Relaxed structures from a DFT study of the reaction Ta(NMe2)5 → Ta(NMe2)4* + NMe2* (dissociative adsorption) on bare α-Al2O3(0001)

They can include metastable forms, forms that only their symmetry keeps from distorting, and reference structures, such as a clean host or a free molecule. Many lattices were held, and may come from another functional. Learned potentials proposed many of the starting structures, and made any amorphous part.

A slab (56 Al, 10 C, 30 H, 5 N, 84 O and 1 Ta atoms), relaxed in r2SCAN+rVV10 with the first 35 atoms held:
186
Lattice="12.5758 0 0 -6.2879 10.891 0 0 0 27.5" pbc="T T F"
Al 0.001 0 6
Al 8.085 1.556 6
Al 3.594 3.112 6
Al -0.897 4.668 6
Al 7.187 6.224 6
Al 2.696 7.78 6
Al -1.796 9.335 6
O 11.002 0.59 6.137
O 1.299 1.069 6.137
O 3.871 1.453 6.137
O 6.511 2.146 6.137
O 9.383 2.625 6.137
O -0.621 3.009 6.137
O 2.019 3.702 6.137
O 4.892 4.181 6.137
O 7.464 4.565 6.137
O -2.472 5.258 6.137
O 0.401 5.737 6.137
O 2.972 6.121 6.137
O 5.612 6.814 6.137
O -4.091 7.293 6.137
O -1.519 7.677 6.137
O 1.121 8.369 6.137
O 3.994 8.848 6.137
O 6.565 9.233 6.137
O -3.37 9.925 6.137
O -0.498 10.404 6.137
O 2.074 10.789 6.137
Al 5.391 1.038 7.002
Al 0.899 2.594 7.002
Al 8.984 4.149 7.002
Al 4.492 5.705 7.002
Al 0.001 7.261 7.002
Al -4.491 8.817 7.002
Al 3.594 10.373 7.002
Al 2.693 0.517 7.28
Al 10.776 2.074 7.282
Al 6.294 3.633 7.283
Al 1.8 5.191 7.28
Al -2.697 6.74 7.285
Al 5.389 8.299 7.285
Al 0.903 9.852 7.281
O 4.276 0.06 8.283
O 6.789 0.564 8.275
O 9.601 0.928 8.265
O -0.203 1.619 8.273
O 2.314 2.119 8.291
O 5.098 2.488 8.279
O 7.867 3.166 8.288
O 10.393 3.669 8.285
O 0.614 4.048 8.278
O 3.37 4.725 8.288
O 5.885 5.227 8.278
O 8.695 5.599 8.28
O -1.108 6.299 8.273
O 1.403 6.791 8.277
O 4.204 7.148 8.274
O 6.97 7.839 8.291
O -3.096 8.34 8.284
O -0.294 8.728 8.293
O 2.478 9.397 8.277
O 4.997 9.892 8.277
O -4.783 10.274 8.29
Al 12.559 0 9.185
Al 8.108 1.542 9.178
Al 3.607 3.123 9.202
Al -0.897 4.687 9.176
Al 7.182 6.21 9.188
Al 2.702 7.782 9.175
Al -1.817 9.331 9.195
Al 5.398 1.04 9.51
Al 0.902 2.591 9.521
Al 8.985 4.142 9.618
Al 4.49 5.712 9.58
Al 0.003 7.278 9.573
Al -4.505 8.81 9.583
Al 3.596 10.362 9.612
O -2.272 5.155 10.443
O 3.818 8.724 10.444
O 8.377 0.123 10.455
O 11.176 0.481 10.457
O 1.117 1.014 10.5
O 3.935 1.634 10.512
O 6.638 2.009 10.504
O 9.196 2.495 10.459
O -0.558 3.203 10.491
O 2.161 3.559 10.514
O 4.689 4.096 10.479
O 7.455 4.778 10.457
O 0.22 5.671 10.473
O 2.984 6.326 10.484
O 5.774 6.693 10.501
O 8.298 7.196 10.496
O -1.501 7.9 10.491
O 1.291 8.265 10.477
O 6.569 9.446 10.492
O -3.213 9.798 10.483
O -0.685 10.372 10.52
Al 2.681 0.502 11.522
Al 10.749 2.066 11.494
Al 6.312 3.641 11.495
Al 1.794 5.218 11.499
Al -2.708 6.707 11.494
Al 5.37 8.315 11.5
Al 0.951 9.87 11.49
Al 8.121 1.552 11.772
Al 3.605 3.119 11.814
Al -0.921 4.676 11.753
Al 7.209 6.196 11.777
Al 2.716 7.82 11.752
Al -1.801 9.32 11.792
Al 6.227 10.884 11.771
Al 5.387 1.027 12.224
Al 0.887 2.615 12.284
O -2.044 3.563 12.547
O 6.965 0.454 12.585
O -0.415 1.548 12.562
O 2.45 2.004 12.596
O 5.138 2.685 12.594
O 7.717 3.097 12.578
O 0.615 4.273 12.593
O 3.194 4.654 12.627
O 6.073 5.11 12.648
O 8.722 5.743 12.625
O -1.297 6.201 12.619
O 1.598 6.702 12.627
O 4.213 7.381 12.645
O 6.779 7.734 12.632
O -2.923 8.206 12.638
O -0.258 8.93 12.623
O 2.349 9.35 12.565
O 5.108 9.803 12.642
O -4.806 10.467 12.625
O -2.199 10.859 12.6
O 9.592 1.155 12.743
Al 4.499 5.719 12.683
Al 0.011 7.267 12.659
Al -4.499 8.81 12.697
Al 9.005 4.102 13.121
Al 3.573 10.381 13.208
H 6.836 2.377 14.353
H 12.143 0.057 14.511
H 1.146 10.355 14.612
H 0.789 1.289 14.723
H -1.286 4.296 14.859
H -2.332 5.716 14.853
H 1.933 8.812 14.922
H 5.933 0.993 14.982
N 9.208 3.871 15.063
C -0.029 0.766 15.225
H 8.031 5.625 15.192
N 3.224 10.484 15.156
C 6.469 1.909 15.265
C -2.172 4.734 15.313
C 1.866 9.853 15.255
H 7.114 4.138 15.422
C 8.059 4.624 15.641
H 4.09 8.593 15.573
N 11.558 1.712 15.73
H 5.732 2.576 15.737
Ta 9.512 1.767 15.766
H 0.362 3.299 15.845
C 4.071 9.602 16.002
H 0.431 0.222 16.07
H 5.093 9.951 16.079
N 7.542 1.587 16.203
H 1.537 9.863 16.296
H -2.024 4.881 16.39
C -0.239 2.674 16.517
H 8.172 4.748 16.723
H 3.643 9.53 17.01
H 6.242 0.187 17.084
H -0.87 3.325 17.119
H 0.46 2.149 17.182
C 6.927 0.991 17.378
N 9.736 1.925 17.724
H 11.379 0.615 17.912
H 6.321 1.736 17.915
H 7.671 0.579 18.062
H 8.108 3.227 18.053
C 10.723 1.222 18.531
C 8.947 2.79 18.59
H 9.581 3.603 18.973
H 11.33 1.924 19.118
H 10.207 0.561 19.242
H 8.561 2.24 19.458

A slab (56 Al, 10 C, 30 H, 5 N, 84 O and 1 Ta atoms), relaxed in r2SCAN+rVV10 with the first 35 atoms held:
186
Lattice="12.5758 0 0 -6.2879 10.891 0 0 0 27.5" pbc="T T F"
Al 0.001 0 6
Al 8.085 1.556 6
Al 3.594 3.112 6
Al -0.897 4.668 6
Al 7.187 6.224 6
Al 2.696 7.78 6
Al -1.796 9.335 6
O 11.002 0.59 6.137
O 1.299 1.069 6.137
O 3.871 1.453 6.137
O 6.511 2.146 6.137
O 9.383 2.625 6.137
O -0.621 3.009 6.137
O 2.019 3.702 6.137
O 4.892 4.181 6.137
O 7.464 4.565 6.137
O -2.472 5.258 6.137
O 0.401 5.737 6.137
O 2.972 6.121 6.137
O 5.612 6.814 6.137
O -4.091 7.293 6.137
O -1.519 7.677 6.137
O 1.121 8.369 6.137
O 3.994 8.848 6.137
O 6.565 9.233 6.137
O -3.37 9.925 6.137
O -0.498 10.404 6.137
O 2.074 10.789 6.137
Al 5.391 1.038 7.002
Al 0.899 2.594 7.002
Al 8.984 4.149 7.002
Al 4.492 5.705 7.002
Al 0.001 7.261 7.002
Al -4.491 8.817 7.002
Al 3.594 10.373 7.002
Al 2.694 0.518 7.277
Al 10.775 2.073 7.282
Al 6.294 3.633 7.285
Al 1.799 5.189 7.277
Al -2.699 6.741 7.283
Al 5.389 8.298 7.284
Al 0.901 9.852 7.284
O 4.275 0.058 8.283
O 6.792 0.556 8.289
O 9.589 0.928 8.281
O -0.205 1.623 8.267
O 2.318 2.117 8.286
O 5.099 2.486 8.278
O 7.869 3.161 8.306
O 10.38 3.667 8.282
O 0.624 4.054 8.266
O 3.378 4.735 8.275
O 5.888 5.228 8.275
O 8.692 5.599 8.278
O -1.107 6.3 8.272
O 1.401 6.792 8.28
O 4.204 7.152 8.273
O 6.968 7.837 8.289
O -3.097 8.335 8.283
O -0.296 8.726 8.294
O 2.474 9.403 8.288
O 4.997 9.895 8.278
O -4.779 10.263 8.275
Al 0.003 0.006 9.158
Al 8.092 1.537 9.221
Al 3.606 3.137 9.186
Al -0.894 4.685 9.15
Al 7.181 6.209 9.187
Al 2.701 7.781 9.175
Al -1.82 9.327 9.194
Al 5.391 1.036 9.51
Al 0.933 2.595 9.562
Al 8.978 4.148 9.615
Al 4.492 5.713 9.575
Al 0.001 7.276 9.577
Al -4.512 8.802 9.577
Al 3.593 10.359 9.612
O 11.164 0.506 10.444
O -0.574 3.256 10.401
O -2.277 5.161 10.434
O 3.811 8.722 10.444
O 8.418 0.131 10.536
O 1.107 0.969 10.452
O 3.918 1.628 10.512
O 6.636 1.995 10.501
O 9.21 2.472 10.501
O 2.208 3.584 10.469
O 4.7 4.099 10.469
O 7.455 4.774 10.454
O 0.222 5.664 10.482
O 2.986 6.323 10.484
O 5.77 6.691 10.498
O 8.289 7.195 10.493
O -1.507 7.894 10.492
O 1.287 8.265 10.479
O 6.554 9.439 10.48
O -3.226 9.79 10.479
O -0.694 10.364 10.521
Al 10.857 2.16 11.294
Al 2.653 0.503 11.49
Al 6.309 3.627 11.483
Al 1.794 5.187 11.477
Al -2.717 6.705 11.492
Al 5.359 8.31 11.491
Al 0.938 9.858 11.511
Al -0.921 4.679 11.73
Al 2.702 7.802 11.749
Al 6.216 10.885 11.726
Al 3.582 3.119 11.78
Al 7.202 6.193 11.779
Al -1.815 9.318 11.793
Al 8.156 1.518 11.894
Al 5.367 1.023 12.208
O -0.471 1.555 12.507
O 10.53 3.525 12.492
O 6.932 0.432 12.588
O 2.429 2.007 12.602
O 5.115 2.683 12.57
O 7.715 3.094 12.569
O 0.596 4.243 12.61
O 3.179 4.64 12.627
O 6.066 5.103 12.639
O 8.72 5.736 12.611
O -1.305 6.184 12.622
O 1.584 6.674 12.617
O 4.204 7.374 12.645
O 6.768 7.74 12.627
O -2.939 8.205 12.636
O -0.277 8.915 12.628
O 2.328 9.323 12.581
O 5.087 9.822 12.605
O -4.833 10.482 12.617
O -2.228 10.862 12.585
Al 4.49 5.707 12.669
Al 0.002 7.254 12.676
Al -4.513 8.82 12.684
Al 0.851 2.58 12.784
Al 9.014 4.095 13.106
O 9.432 1.116 13.266
Al 3.568 10.266 13.312
H 6.706 2.317 14.263
H 12.299 0.151 14.389
H 0.889 1.445 14.709
H 5.817 0.889 14.829
H -1.331 4.308 14.895
H -2.42 5.698 14.941
H 1.295 9.888 14.869
N 9.176 3.811 15.005
H 2.23 8.395 15.039
C 0.043 0.863 15.14
C 6.408 1.761 15.145
H 7.932 5.52 15.187
N 3.391 10.167 15.222
H 7.068 3.99 15.323
C -2.246 4.691 15.342
Ta 9.496 1.58 15.449
C 2.114 9.42 15.415
H 4.471 8.369 15.518
N 11.567 1.724 15.63
C 7.99 4.498 15.586
H 5.743 2.39 15.758
N 7.548 1.321 15.938
H 5.383 9.822 15.917
H 0.534 0.329 15.974
H 0.297 3.338 15.992
C 4.397 9.373 15.955
H -2.129 4.774 16.428
H 1.877 9.366 16.481
C -0.339 2.636 16.555
H 8.074 4.573 16.675
H 0.054 10.717 16.776
H 4.102 9.263 17.006
C 6.998 0.642 17.101
H -1.043 3.215 17.144
H 0.327 2.09 17.239
N 9.662 1.718 17.469
H 7.778 0.228 17.739
H 11.346 0.467 17.709
H 6.376 1.328 17.693
H 7.968 2.929 17.814
C 10.62 1.014 18.305
C 8.812 2.504 18.35
H 9.398 3.33 18.784
H 10.088 0.29 18.943
H 11.154 1.697 18.981
H 8.43 1.91 19.193

A slab (56 Al, 10 C, 30 H, 5 N, 84 O and 1 Ta atoms), relaxed in r2SCAN+rVV10 with the first 35 atoms held:
186
Lattice="12.5758 0 0 -6.2879 10.891 0 0 0 27.5" pbc="T T F"
Al 0.001 0 6
Al 8.085 1.556 6
Al 3.594 3.112 6
Al -0.897 4.668 6
Al 7.187 6.224 6
Al 2.696 7.78 6
Al -1.796 9.335 6
O 11.002 0.59 6.137
O 1.299 1.069 6.137
O 3.871 1.453 6.137
O 6.511 2.146 6.137
O 9.383 2.625 6.137
O -0.621 3.009 6.137
O 2.019 3.702 6.137
O 4.892 4.181 6.137
O 7.464 4.565 6.137
O -2.472 5.258 6.137
O 0.401 5.737 6.137
O 2.972 6.121 6.137
O 5.612 6.814 6.137
O -4.091 7.293 6.137
O -1.519 7.677 6.137
O 1.121 8.369 6.137
O 3.994 8.848 6.137
O 6.565 9.233 6.137
O -3.37 9.925 6.137
O -0.498 10.404 6.137
O 2.074 10.789 6.137
Al 5.391 1.038 7.002
Al 0.899 2.594 7.002
Al 8.984 4.149 7.002
Al 4.492 5.705 7.002
Al 0.001 7.261 7.002
Al -4.491 8.817 7.002
Al 3.594 10.373 7.002
Al 2.693 0.518 7.277
Al 10.775 2.073 7.282
Al 6.294 3.633 7.286
Al 1.799 5.189 7.277
Al -2.699 6.741 7.283
Al 5.389 8.298 7.284
Al 0.901 9.852 7.284
O 4.275 0.057 8.282
O 6.793 0.555 8.289
O 9.59 0.928 8.282
O -0.205 1.623 8.267
O 2.318 2.117 8.285
O 5.099 2.486 8.277
O 7.87 3.161 8.307
O 10.38 3.667 8.282
O 0.624 4.054 8.265
O 3.379 4.736 8.274
O 5.888 5.228 8.275
O 8.692 5.599 8.278
O -1.107 6.299 8.272
O 1.401 6.792 8.28
O 4.204 7.153 8.273
O 6.967 7.837 8.289
O -3.098 8.334 8.282
O -0.296 8.726 8.293
O 2.474 9.404 8.288
O 4.996 9.895 8.278
O -4.779 10.263 8.274
Al 0.003 0.006 9.157
Al 8.092 1.537 9.221
Al 3.606 3.137 9.185
Al -0.893 4.685 9.15
Al 7.181 6.209 9.188
Al 2.701 7.781 9.175
Al -1.821 9.326 9.194
Al 5.391 1.036 9.51
Al 0.933 2.595 9.561
Al 8.978 4.148 9.615
Al 4.491 5.713 9.576
Al 0.001 7.277 9.579
Al -4.513 8.801 9.578
Al 3.593 10.359 9.612
O 11.163 0.506 10.444
O -0.574 3.257 10.4
O -2.278 5.161 10.435
O 3.811 8.723 10.445
O 8.419 0.131 10.537
O 1.106 0.968 10.45
O 3.918 1.628 10.509
O 6.636 1.995 10.501
O 9.21 2.472 10.502
O 2.209 3.585 10.466
O 4.7 4.098 10.468
O 7.454 4.774 10.454
O 0.221 5.664 10.482
O 2.984 6.323 10.483
O 5.77 6.692 10.498
O 8.289 7.193 10.492
O -1.509 7.894 10.491
O 1.287 8.265 10.478
O 6.553 9.439 10.48
O -3.226 9.79 10.477
O -0.694 10.364 10.52
Al 10.857 2.162 11.292
Al 2.652 0.502 11.488
Al 6.309 3.627 11.483
Al 1.793 5.187 11.477
Al -2.718 6.705 11.492
Al 5.359 8.311 11.492
Al 0.938 9.857 11.511
Al -0.922 4.679 11.731
Al 2.701 7.802 11.749
Al 6.215 10.886 11.725
Al 3.582 3.119 11.777
Al 7.201 6.193 11.78
Al -1.816 9.318 11.792
Al 8.155 1.518 11.894
Al 5.367 1.023 12.208
O -0.473 1.556 12.505
O 10.529 3.525 12.495
O 6.931 0.431 12.588
O 2.428 2.007 12.597
O 5.114 2.683 12.568
O 7.713 3.094 12.57
O 0.596 4.242 12.609
O 3.178 4.64 12.626
O 6.065 5.103 12.64
O 8.72 5.735 12.613
O -1.305 6.184 12.623
O 1.583 6.674 12.618
O 4.203 7.374 12.645
O 6.768 7.74 12.627
O -2.942 8.205 12.634
O -0.278 8.914 12.627
O 2.327 9.322 12.582
O 5.086 9.823 12.608
O -4.834 10.483 12.618
O -2.229 10.862 12.584
Al 4.489 5.707 12.677
Al 0.002 7.254 12.685
Al -4.514 8.822 12.692
Al 0.851 2.579 12.79
Al 9.012 4.093 13.109
O 9.426 1.116 13.277
Al 3.566 10.267 13.312
H 6.699 2.315 14.257
H 12.312 0.221 14.39
H 0.868 1.544 14.734
H 5.799 0.891 14.815
H -1.335 4.289 14.909
H -2.416 5.687 14.936
H 1.302 9.868 14.881
N 9.169 3.806 15.012
H 2.249 8.383 15.049
C 6.392 1.759 15.135
C 0.039 0.925 15.154
H 7.933 5.518 15.209
N 3.396 10.165 15.223
H 7.062 3.991 15.328
C -2.25 4.682 15.347
C 2.126 9.407 15.424
Ta 9.477 1.571 15.459
H 4.514 8.383 15.479
C 7.986 4.492 15.597
N 11.544 1.745 15.667
H 5.726 2.391 15.744
N 7.525 1.312 15.934
C 4.42 9.377 15.937
H 5.396 9.847 15.906
H 0.552 0.389 15.973
H 0.25 3.363 16.094
H -2.138 4.774 16.433
H 1.893 9.354 16.492
C -0.387 2.64 16.626
H 8.069 4.554 16.687
H 0.021 10.706 16.754
H 4.131 9.239 16.987
C 6.963 0.63 17.091
H -1.108 3.196 17.218
H 0.273 2.084 17.307
N 9.624 1.683 17.483
H 7.734 0.211 17.734
H 11.306 0.427 17.716
H 6.334 1.313 17.679
H 7.937 2.903 17.832
C 10.571 0.96 18.315
C 8.774 2.464 18.368
H 9.363 3.279 18.817
H 10.033 0.223 18.931
H 11.098 1.629 19.012
H 8.38 1.861 19.2

A slab (56 Al, 10 C, 30 H, 5 N, 84 O and 1 Ta atoms), relaxed in r2SCAN+rVV10 with the first 35 atoms held:
186
Lattice="12.5758 0 0 -6.2879 10.891 0 0 0 27.5" pbc="T T F"
Al 0.001 0 6
Al 8.085 1.556 6
Al 3.594 3.112 6
Al -0.897 4.668 6
Al 7.187 6.224 6
Al 2.696 7.78 6
Al -1.796 9.335 6
O 11.002 0.59 6.137
O 1.299 1.069 6.137
O 3.871 1.453 6.137
O 6.511 2.146 6.137
O 9.383 2.625 6.137
O -0.621 3.009 6.137
O 2.019 3.702 6.137
O 4.892 4.181 6.137
O 7.464 4.565 6.137
O -2.472 5.258 6.137
O 0.401 5.737 6.137
O 2.972 6.121 6.137
O 5.612 6.814 6.137
O -4.091 7.293 6.137
O -1.519 7.677 6.137
O 1.121 8.369 6.137
O 3.994 8.848 6.137
O 6.565 9.233 6.137
O -3.37 9.925 6.137
O -0.498 10.404 6.137
O 2.074 10.789 6.137
Al 5.391 1.038 7.002
Al 0.899 2.594 7.002
Al 8.984 4.149 7.002
Al 4.492 5.705 7.002
Al 0.001 7.261 7.002
Al -4.491 8.817 7.002
Al 3.594 10.373 7.002
Al 2.69 0.519 7.28
Al 10.783 2.074 7.283
Al 6.292 3.635 7.282
Al 1.798 5.187 7.278
Al -2.699 6.74 7.283
Al 5.39 8.299 7.287
Al 0.9 9.849 7.281
O 4.279 0.054 8.281
O 6.795 0.557 8.286
O 9.595 0.928 8.283
O -0.207 1.618 8.269
O 2.322 2.111 8.287
O 5.102 2.486 8.278
O 7.868 3.16 8.305
O 10.373 3.668 8.279
O 0.623 4.055 8.261
O 3.385 4.74 8.266
O 5.891 5.228 8.274
O 8.689 5.596 8.28
O -1.111 6.299 8.271
O 1.4 6.795 8.276
O 4.204 7.156 8.274
O 6.965 7.834 8.289
O -3.099 8.33 8.285
O -0.3 8.729 8.296
O 2.473 9.407 8.287
O 4.996 9.899 8.289
O -4.777 10.257 8.273
Al 0.012 0.005 9.176
Al 8.104 1.538 9.188
Al 3.603 3.143 9.186
Al -0.893 4.68 9.151
Al 7.18 6.207 9.187
Al 2.698 7.783 9.172
Al -1.83 9.324 9.198
Al 5.389 1.037 9.493
Al 0.936 2.59 9.596
Al 8.982 4.146 9.615
Al 4.485 5.712 9.572
Al -0.004 7.273 9.571
Al -4.517 8.803 9.581
Al 3.601 10.364 9.616
O 1.095 0.946 10.443
O -0.59 3.259 10.38
O 2.233 3.595 10.431
O -2.286 5.156 10.442
O 3.802 8.728 10.448
O 8.405 0.128 10.53
O 11.158 0.512 10.481
O 3.944 1.611 10.517
O 6.644 2 10.501
O 9.209 2.47 10.513
O 4.705 4.104 10.466
O 7.453 4.763 10.468
O 0.213 5.673 10.475
O 2.982 6.322 10.485
O 5.764 6.688 10.5
O 8.283 7.188 10.493
O -1.508 7.894 10.497
O 1.276 8.265 10.475
O 6.558 9.436 10.489
O -3.227 9.786 10.484
O -0.694 10.381 10.534
Al 10.91 2.163 11.322
Al 2.625 0.52 11.516
Al 6.274 3.64 11.489
Al 1.773 5.151 11.486
Al -2.719 6.696 11.49
Al 5.363 8.32 11.48
Al 0.914 9.853 11.511
Al -0.902 4.654 11.736
Al 2.685 7.782 11.736
Al 12.525 0.045 11.778
Al 8.082 1.543 11.787
Al 3.535 3.106 11.789
Al 7.188 6.197 11.777
Al -1.837 9.315 11.804
Al 5.331 1.016 12.135
O 2.374 2.007 12.536
O 10.516 3.514 12.499
O 6.911 0.454 12.591
O -0.436 1.581 12.592
O 5.097 2.675 12.554
O 7.688 3.068 12.613
O 0.601 4.208 12.551
O 3.175 4.639 12.629
O 6.053 5.106 12.647
Al 4.474 5.716 12.644
O 8.702 5.744 12.62
O -1.318 6.164 12.628
O 1.574 6.667 12.615
Al -0.012 7.238 12.634
O 4.193 7.387 12.641
O 6.755 7.734 12.629
O -2.951 8.191 12.637
O -0.29 8.906 12.628
O 2.295 9.308 12.573
O 5.102 9.821 12.599
O -4.83 10.471 12.647
O -2.239 10.856 12.598
Al -4.524 8.811 12.682
Al 8.999 4.105 13.056
O 9.386 1.094 13.232
Al 0.881 2.615 13.216
Al 3.571 10.219 13.235
H 6.242 2.292 14.294
H 5.439 0.837 14.93
N 9.129 3.698 14.947
N 1.091 2.725 15.033
H -2.012 5.271 14.969
H 1.284 9.683 14.967
H 1.779 0.74 15.11
Ta 9.022 1.507 15.142
H -1.318 3.646 15.054
H 7.065 4.185 15.122
H 0.818 4.801 15.121
N 3.355 10.186 15.117
C 6.03 1.722 15.196
H 2.37 8.308 15.169
C -2.149 4.268 15.394
H 8.171 5.534 15.393
H 5.451 10.091 15.442
C 2.186 9.344 15.481
C 1.912 1.697 15.628
H 2.991 1.936 15.569
C 8.019 4.463 15.574
H 4.608 8.551 15.553
C 1.331 3.999 15.661
H 2.407 4.266 15.681
C 4.533 9.619 15.792
N 7.257 1.338 15.89
H 5.432 2.353 15.868
H -0.547 1.155 15.971
H -2.118 4.346 16.485
H 2.031 9.353 16.567
H 1.683 1.544 16.702
H 0.99 4.017 16.718
H 7.974 4.3 16.657
N 10.133 1.655 16.751
C 11.565 1.462 16.904
H 4.457 9.729 16.881
H -0.01 10.771 17.021
C 6.951 0.73 17.181
H -0.539 2.415 17.17
H 7.845 0.37 17.687
H 11.779 0.734 17.696
H 6.437 1.455 17.825
H 8.55 2.582 17.836
C 9.585 2.267 17.961
H 10.176 3.146 18.241
H 9.635 1.553 18.796

A slab (56 Al, 10 C, 30 H, 5 N, 84 O and 1 Ta atoms), relaxed in r2SCAN+rVV10 with the first 35 atoms held:
186
Lattice="12.5758 0 0 -6.2879 10.891 0 0 0 27.5" pbc="T T F"
Al 0.001 0 6
Al 8.085 1.556 6
Al 3.594 3.112 6
Al -0.897 4.668 6
Al 7.187 6.224 6
Al 2.696 7.78 6
Al -1.796 9.335 6
O 11.002 0.59 6.137
O 1.299 1.069 6.137
O 3.871 1.453 6.137
O 6.511 2.146 6.137
O 9.383 2.625 6.137
O -0.621 3.009 6.137
O 2.019 3.702 6.137
O 4.892 4.181 6.137
O 7.464 4.565 6.137
O -2.472 5.258 6.137
O 0.401 5.737 6.137
O 2.972 6.121 6.137
O 5.612 6.814 6.137
O -4.091 7.293 6.137
O -1.519 7.677 6.137
O 1.121 8.369 6.137
O 3.994 8.848 6.137
O 6.565 9.233 6.137
O -3.37 9.925 6.137
O -0.498 10.404 6.137
O 2.074 10.789 6.137
Al 5.391 1.038 7.002
Al 0.899 2.594 7.002
Al 8.984 4.149 7.002
Al 4.492 5.705 7.002
Al 0.001 7.261 7.002
Al -4.491 8.817 7.002
Al 3.594 10.373 7.002
Al 2.692 0.517 7.281
Al 10.776 2.075 7.282
Al 6.293 3.633 7.283
Al 1.8 5.19 7.281
Al -2.697 6.74 7.285
Al 5.389 8.299 7.286
Al 0.903 9.852 7.281
O 4.276 0.06 8.283
O 6.789 0.564 8.275
O 9.601 0.928 8.265
O -0.203 1.619 8.273
O 2.313 2.119 8.291
O 5.098 2.488 8.279
O 7.866 3.166 8.289
O 10.392 3.669 8.285
O 0.615 4.048 8.278
O 3.37 4.726 8.288
O 5.886 5.227 8.278
O 8.694 5.599 8.281
O -1.108 6.299 8.274
O 1.402 6.791 8.277
O 4.204 7.148 8.274
O 6.97 7.839 8.292
O -3.096 8.339 8.285
O -0.295 8.728 8.293
O 2.477 9.397 8.278
O 4.997 9.891 8.278
O -4.783 10.273 8.29
Al 12.56 0 9.185
Al 8.108 1.541 9.178
Al 3.606 3.123 9.203
Al -0.898 4.686 9.176
Al 7.182 6.21 9.188
Al 2.703 7.781 9.175
Al -1.817 9.331 9.196
Al 5.398 1.04 9.509
Al 0.902 2.591 9.523
Al 8.985 4.142 9.618
Al 4.49 5.712 9.58
Al 0.003 7.277 9.572
Al -4.505 8.809 9.583
Al 3.596 10.362 9.612
O -2.272 5.155 10.443
O 3.817 8.723 10.444
O 8.377 0.123 10.454
O 11.176 0.481 10.457
O 1.117 1.012 10.499
O 3.935 1.634 10.513
O 6.637 2.008 10.505
O 9.196 2.495 10.459
O -0.561 3.204 10.49
O 2.163 3.56 10.513
O 4.689 4.097 10.48
O 7.455 4.778 10.457
O 0.219 5.671 10.474
O 2.985 6.325 10.484
O 5.773 6.692 10.502
O 8.297 7.197 10.497
O -1.5 7.899 10.493
O 1.29 8.264 10.478
O 6.569 9.444 10.493
O -3.213 9.797 10.484
O -0.686 10.372 10.52
Al 2.68 0.502 11.521
Al 10.749 2.066 11.492
Al 6.312 3.641 11.496
Al 1.794 5.217 11.499
Al -2.709 6.707 11.495
Al 5.369 8.315 11.501
Al 0.951 9.87 11.49
Al 8.121 1.552 11.772
Al 3.605 3.119 11.814
Al -0.922 4.675 11.753
Al 7.208 6.196 11.778
Al 2.716 7.819 11.752
Al -1.802 9.321 11.794
Al 6.227 10.883 11.77
Al 5.387 1.027 12.218
Al 0.885 2.615 12.296
O -2.045 3.563 12.548
O 6.964 0.454 12.584
O -0.416 1.547 12.563
O 2.45 2.004 12.596
O 5.138 2.684 12.594
O 7.716 3.097 12.578
O 0.614 4.273 12.593
O 3.193 4.653 12.628
O 6.073 5.109 12.648
O 8.721 5.743 12.625
O -1.297 6.2 12.619
O 1.598 6.702 12.625
Al 0.011 7.267 12.648
O 4.212 7.38 12.645
O 6.778 7.734 12.633
O -2.924 8.206 12.64
O -0.258 8.931 12.623
O 2.349 9.35 12.563
O 5.108 9.802 12.642
O -4.806 10.467 12.623
O -2.199 10.861 12.6
O 9.592 1.155 12.744
Al 4.499 5.719 12.679
Al -4.5 8.809 12.69
Al 9.004 4.101 13.12
Al 3.572 10.381 13.207
H 6.828 2.368 14.35
H 12.139 0.047 14.515
H 1.142 10.356 14.604
H 0.786 1.278 14.721
H -1.298 4.309 14.866
H -2.353 5.722 14.861
H 1.927 8.813 14.915
H 5.927 0.985 14.985
N 9.199 3.869 15.059
C -0.035 0.76 15.225
H 8.019 5.621 15.185
C 1.86 9.853 15.249
N 3.219 10.483 15.152
C 6.463 1.902 15.264
C -2.188 4.739 15.319
H 7.099 4.132 15.383
C 8.039 4.616 15.625
H 4.08 8.589 15.566
N 11.552 1.71 15.721
H 5.726 2.57 15.736
Ta 9.507 1.766 15.761
H 0.358 3.299 15.824
C 4.063 9.598 15.998
H 0.422 0.222 16.076
H 5.086 9.942 16.077
N 7.538 1.583 16.201
H 1.53 9.862 16.289
H -2.046 4.883 16.396
C -0.244 2.678 16.5
H 8.131 4.729 16.71
H 3.633 9.523 17.005
H 6.243 0.179 17.084
H -0.874 3.332 17.1
H 0.456 2.157 17.168
C 6.926 0.986 17.377
N 9.732 1.928 17.718
H 11.375 0.617 17.905
H 6.318 1.729 17.914
H 7.672 0.576 18.06
H 8.103 3.227 18.051
C 10.723 1.228 18.524
C 8.943 2.792 18.586
H 9.576 3.606 18.968
H 11.334 1.932 19.105
H 10.21 0.572 19.242
H 8.559 2.241 19.455
